## Al7BN8 [Cm, monoclinic], Fe dopant on a B site, an ordered alloy
HSE06 hybrid DFT results
remark: less sure for a partly filled d or f shell; the host's gap may be too narrow; this method missed its lab check
trap level Et − Ev (0/+): 0.15 eV
trap depth Ec − Et (0/+): 4.90 eV
trap level Et − Ev (-/0): 2.79 eV
trap depth Ec − Et (-/0): 2.26 eV

## amorphous Ga2O3, O atom (bonded to 3 Ga; 3.64 Å from the defect) (the lower in shift of 2 such) at an O vacancy holding two H (charge +2; as one H on metal and a hydroxyl; the missing O was bonded to 3 Ga; nearest metals Ga at 1.9 Å, Ga at 2.3 Å, Ga at 2.5 Å, Ga at 2.7 Å and Ga at 2.9 Å)
r2SCAN meta-GGA results
remark: not checked against measurements; a learned potential made the glass; without the cell's charged background, about 0.2 eV higher per unit of positive charge; with the core hole its sign may differ
initial-state O 1s core-level shift (CLS) from the mean O binding energy in the defect-free film: 0.02 eV
O 1s binding energy shift in the initial-state approximation, relative to the same atom without the defect: -0.02 eV

## alpha-Al2O3 [R-3c, rhombohedral], interstitial Ir atom, in its lowest form at each charge
r2SCAN meta-GGA results
remark: the same atoms are lower as another defect; not checked against measurements
trap level Et − Ev (2+/3+): 3.37 eV
linear pressure coefficient of ε(+3/+2) − E_VBM: -5 meV/GPa
pressure coefficient of the energy separation from the (+3/+2) level up to the CBM: 55 meV/GPa

## wurtzite ZnO [P63mc], Ir on Zn's site, charge +2, spin 1/2, about Cs symmetry, nucleus: O with 4 Zn at 1.94 to 1.98 Å, 3.93 Å from the atom with the most spin
HSE06 hybrid DFT results
remark: sensitive to the k-mesh
¹⁷O quadrupole coupling constant: 0.35 MHz
asymmetry parameter η: 0.55
atomic spin population (Voronoi partitioning): 0.005 electrons
p-projected spin magnetization within the atom's PAW sphere: 0.004 electrons

## amorphous In-Ga-Zn-O (In:Ga:Zn = 1:2:1), Zn atom (bonded to 4 O; to 3 O without the defect; 2.72 Å from the defect) at an O vacancy holding two H (charge +2; as one H on metal and a hydroxyl; the missing O was bonded to 2 Ga and 1 Zn; nearest metals Ga at 1.7 Å, Zn at 2.1 Å, Ga at 2.9 Å, Ga at 3.1 Å and Zn at 3.3 Å)
HSE06 on r²SCAN geometries results
remark: such values missed their lab check; a learned potential made the glass; includes a lasting rearrangement of the glass
⁶⁷Zn NQCC (C_Q): 36.6 MHz

## gallium zinc oxide (amorphous, 1 Ga per 2 Zn), O atom (bonded to 2 Ga and 1 Zn; 3.30 Å from the defect) at an O vacancy holding two H (charge 0; as two H on metals; the missing O was bonded to 1 Ga and 3 Zn; nearest metals Ga at 1.8 Å, Zn at 2.1 Å, Zn at 2.2 Å, Zn at 3.1 Å and Zn at 3.2 Å)
LAK on r²SCAN geometries results
remark: such values missed their lab check; a learned potential made the glass; includes a lasting rearrangement of the glass
C_Q (e²qQ/h) of ¹⁷O: 5.64 MHz

## exit-channel complex of the gas-phase BBr2CH2CH3 + Zn(C2H5)2 → BBr(CH2CH3)2 + Zn(C2H5)Br ligand exchange, singlet
r²SCAN-D4//ωB97X-D3(BJ) results
remark: not checked against measurements
H(298 K) − ΣH(free reactants, 298 K): -156.3 kJ mol⁻¹

## gas-phase NbH3Cl2···BH3 adduct formed prior to ligand exchange to NbH4Cl and BH2Cl, singlet
PW6B95-D3(BJ)//ωB97X-D3(BJ) results
remark: not checked against measurements
H(298 K) − ΣH(free reactants, 298 K): -183.7 kJ mol⁻¹

## amorphous In-Ga-Zn oxide (In:Ga:Zn = 1:4:1), O atom (bonded to 3 Ga and 1 Zn; 2.48 Å from the defect) at an O vacancy holding one H (charge +1; as H on metal; the missing O was bonded to 1 In, 1 Ga and 1 Zn; nearest metals Ga at 1.9 Å, In at 2.2 Å, Zn at 2.2 Å, Ga at 3.4 Å and Ga at 3.6 Å)
r2SCAN meta-GGA results
remark: not checked against measurements; a learned potential made the glass; without the cell's charged background, about 0.2 eV higher per unit of positive charge; with the core hole its sign may differ
initial-state O 1s core-level shift (CLS) from the mean O binding energy in the defect-free film: 0.65 eV
O 1s binding energy shift in the initial-state approximation, relative to the same atom without the defect: 0.41 eV

## Si2N2O [Cmc2_1, orthorhombic], Al dopant on a Si site adjacent to an Al dopant on a Si site, in its lowest form at each charge
HSE06 hybrid DFT results
remark: the supercell may bias an open shell's anisotropy; not checked against measurements
(0/-1) charge transition level above the VBM at -1.5% hydrostatic volume change: 0.736 eV
(0/-1) charge transition level above the VBM at +1.5% hydrostatic volume change: 0.691 eV
CTL (0/-1) referenced to the valence band edge, -2% in-plane biaxial strain on (001): 0.815 eV
CTL (0/-1) referenced to the valence band edge, +2% in-plane biaxial strain on (001): 0.667 eV
thermodynamic transition level ε(0/-1) relative to the valence band maximum, uniaxial stress along [100] giving -1% strain: 0.730 eV
thermodynamic transition level ε(0/-1) relative to the valence band maximum, uniaxial stress along [100] giving +1% strain: 0.692 eV

## SiO2/GaN (polar faces), N atom (bonded to 1 Si at 1.89 Å and 3 Ga at 1.95 to 2.00 Å; bonded to the added Si; 1.3 Å into the GaN from the interface at the Ga face (0001) of GaN) at a Ga dangling bond (backed by three N) with Si in place of the Ga (charge 0; 0.6 Å into the GaN from the interface at the Ga face (0001) of GaN) in a stack
HSE06 ΔSCF results
remark: atoms' shifts narrowly missed their lab check; one small model of the interface
N 1s BE shift vs. the same atom without the defect: 0.11 eV

## clean C54 TiSi2(001) surface, Cl atom (bonded to Ti of the surface; Cl-surface Ti 2.31 Å; one of 2 alike) of reacted GeCl4 (split into Ge (on Si) and 4 × Cl (on Ti)), coverage 0.64 per nm²
r²SCAN+rVV10 results
remark: the thin slab distorts; the surface is metastable, as it has a lower form; other products may be lower
vertical position with respect to the top non-H surface atom prior to adsorption: 2.3 Å

## solid Pd(C11H5F6N2)(hfac) (C11H5F6N2 has SMILES FC(F)(F)c1cc(C(F)(F)F)c(-c2ccccn2)[n-]1), molecular crystal, space group P-1, 8 formula units per primitive cell
rev-vdW-DF2 results
density ρ: 2.136 g cm⁻³

## AlCl3I* → AlCl3* + I* step on the (001) face of Al/Cu-terminated η2-CuAl, indexed with b < c < a
harmonic transition-state theory on RPBE//rev-vdW-DF2 results
log10 of the forward rate constant in s⁻¹ at 200 °C: 11.3
log10 of the forward rate constant in s⁻¹ at 300 °C: 11.5
log10 of the forward rate constant in s⁻¹ at 400 °C: 11.6
log10 of the reverse rate constant in s⁻¹ at 300 °C, per site at unit coverages: 6.1

## HfO2 [Pca21], Sc on Hf's site next to Ta on Hf's site, charge -1, spin 1/2, about C1 symmetry, nucleus: Ta with 7 O at 1.98 to 2.33 Å, part of the defect and with the most spin
PBEsol on HSE06 geometries results
remark: transition-metal guests' couplings missed their lab check; much of the isotropic part may be the PAW potential's error; the PAW potential made test molecules' isotropic parts too large; the electron may be partly the host's own; the orbital term is left out, and may be large; the isotropic part lacks core polarization
A_iso(¹⁸¹Ta): -261 MHz

## monoclinic ZrO2 [P2_1/c, monoclinic], Y dopant on a Zr site adjacent to a Ge dopant on a Zr site, in its lowest form at each charge
HSE06 hybrid DFT results
remark: the pair may not be bound; not checked against measurements
V_rel (q = -3, EF = VBM): 15.5 Å3
Ω_rel for q = -3 with EF at the conduction-band minimum: 17.2 Å3
biaxial strain coefficient of the formation energy ((001) plane, tensile strain positive) in charge state -3, Fermi energy at the valence-band maximum: -360 meV/%
first derivative of the defect formation energy with respect to tensile strain, [100] uniaxial stress, q = -3, Fermi level pinned at the top of the valence band: -197 meV/%

## rhombohedral AlLaO3 [R-3c, rhombohedral], interstitial H atom adjacent to a Sr dopant on a La site, charge 0, C1 symmetry
HSE06 at r²SCAN's lattice results
hydrogen–oxygen bond distance in the defect center: 0.977 Å
H···O distance from the defect H atom to the nearest acceptor it points toward: 1.735 Å

## •In≡As2O dangling bond with an added H, near the Al2O3/InAs(001) interface with In termination, 0.5 Å into the InAs from interface 2, the lower cation-terminated (001) face of InAs against Al2O3
HSE06 hybrid DFT results
remark: one site in one model; shallow levels aren't counted; a lower structure may be missing
defect charge q stable over the whole InAs bandgap: 0.00 e

## 8-formula-unit BaTiO3 perovskite supercell with 2 Y substituted for Ba and 2 Al for Ti, one quasi-random cell, stress-free
HSE06 on r²SCAN+rVV10 geometries results
remark: not checked against measurements
excess energy over a mechanical mixture of 0.75 perovskite BaTiO3 and 0.25 perovskite YAlO3: 330.0 meV per formula unit

## TiN(100) surface without adsorbates, reaction AlMe2Cl → AlMeCl* + Me* (dissociative adsorption), 1.16 nm² cell
rev-vdW-DF2//r²SCAN+rVV10 results
remark: not checked against measurements; its electronic state is in doubt
precursor-state adsorption energy before reaction (negative = bound): -2.04 eV
energy of the product relative to the separated reactants: -0.25 eV
reaction energy at the most stable site found, from separated reactants to product: -0.76 eV

## H-passivated Si(110) (initially one H per top-layer Si) with HF added at a coverage of 1.6 nm⁻², recoil ejection of H from the surface, kick along the outward normal to the H atom, which has 1 H-Si bond to the surface and lies 0.71 Å below the highest atom, 1.25 nm² cell at 0 K
RPBE on r²SCAN geometries results
remark: the same calculation in r2SCAN missed its lab check on differences between elements' cohesive energies
E_removal (neutral H to infinite separation, unrelaxed): 3.68 eV

## bilayer of MoSiGeN4 (N-Si-N-Mo-N-Ge-N from the bottom) on MoSi2N4 in AbBcBbA CbBaBbC stacking, sites lettered from the bottom, anions in capitals, strained to a common lattice
HSE06-D3(BJ) on r²SCAN+rVV10 geometries results
remark: not checked against measurements
ΔV (top vacuum − bottom vacuum): -586.9 mV

## α-cristobalite SiO2(101) surface with 4.9 single silanol groups per nm², band of the torsion of OH bonded to Si (mixed with the torsion of NH2 bonded to N; 3 modes per cell) at the reacting site after the step O-MoCl4* + N2H4 → O-MoCl3(NHNH2)* + HCl (earlier: MoCl5 binds at O-H and loses Cl as HCl), 1.6 nm² cell
rev-vdW-DF2 results
remark: not checked against measurements; the product may have lower forms; less sure, as it couples to atoms that were held
infrared intensity per cell for polarization perpendicular to the surface: 46 km/mol

## reaction 1/3 [CuI]3(g) + 1/4 SiH4(g) → Cu(s) + 1/4 SiI4(g) + 1/2 H2(g)
ωB97M(2) with measured sublimation enthalpies results
remark: the same calculation in ωB97M-V missed its lab check
reaction enthalpy ΔH at T = 298 K: -0.11 eV